Within PBE, ordered Ge$_{0.375}$Sn$_{0.625}$ (space group Cm) is found to have a volume of 32 Å³/atom.

An isolated sheet of rhombohedral Sb$_2$Te$_3$ (space group R$\bar{3}$m) (thickness 1 layer) was studied in PBE+D3(BJ), where its calculated band gap equals 0.8 eV. In experiments on bulk Sb2Te3 (rhombohedral, R-3m), the band gap is 0.3 eV.

A (0 0 1) slab of low cristobalite (SiO$_2$) (slab thickness = 5.3 Å) was studied in LDA, where its calculated band gap equals 3.4 eV. In the lab, bulk SiO2 (quartz, P3121) shows a band gap of 9.0 eV (approximate).

Hf$_2$SnS$_6$ (space group C2/m) was studied in SevenNet-0+D3(BJ) (machine-learned potential), where its lowest optical phonon at the zone centre (negative if imaginary) equals 50.85 cm⁻¹.

Within r2SCAN, the (111) surface of Pd (space group Fm-3m) (4.5 Å film) (remark: doubtful: it includes the strain energy of another functional's geometry) is found to have a surface energy of 1.5 J/m2. In the lab, Pd (fcc, Fm-3m) shows a mean surface energy of 2.1 J/m².

Within PBEsol, a (1 1 0) slab of SnS$_2$ (space group I$\bar{4}$2d) (slab thickness = 8.1 Å) is found to have an electron affinity of 4.9 eV. Measurements on SnS2 (P-3m1) find an electron affinity of 4.24 eV.

Within PBE, Zr$_3$Al (space group Pm$\bar{3}$m) is found to have a formation energy of -0.3 eV/atom.

A (3 1 1) slab of bcc Mo (slab thickness = 6.6 Å) was studied in PBEsol, where its surface energy equals 3.5 J/m2. Measurements on Mo (bcc, Im-3m) find a mean surface energy of 2.2 J/m².